DFT results

TaRhPtCu (F-43m) | r2SCAN+rVV10 | volume: 14.5 Å³/atom